Simulation summary

Compound; System; Theory; Remark; Result
gaseous Ir(EtCp)(cod); name: (1,5-cyclooctadiene)(ethylcyclopentadienyl)iridium; G0W0@ωB97X-D3(BJ)//ωB97X-D3(BJ); not checked against measurements; binding energy of occupied level 31 (counted from the highest, with levels of like energy grouped) 27.1 eV
gaseous Al(acac)2; name: bis(acetylacetonato)aluminium; G0W0@ωB97X-D3(BJ)//ωB97X-D3(BJ); not checked against measurements; "binding energy of occupied level 31 (counted from the highest, with levels of like energy grouped) 17.3 eV; binding energy of occupied level 32 (counted from the highest, with levels of like energy grouped) 17.9 eV; binding energy of occupied level 33 (counted from the highest, with levels of like energy grouped) 18.3 eV; binding energy of occupied level 34 (counted from the highest, with levels of like energy grouped) 18.7 eV; binding energy of occupied level 35 (counted from the highest, with levels of like energy grouped) 19.6 eV; binding energy of occupied level 36 (counted from the highest, with levels of like energy grouped) 20.4 eV"
gaseous Ni(dmap); name: (1-dimethylamino-2-propoxo)nickel; G0W0@ωB97X-D3(BJ)//ωB97X-D3(BJ); not checked against measurements; "binding energy of occupied level 31 (counted from the highest, with levels of like energy grouped) 23.7 eV; binding energy of occupied level 32 (counted from the highest, with levels of like energy grouped) 28.2 eV; binding energy of occupied level 33 (counted from the highest, with levels of like energy grouped) 29.4 eV"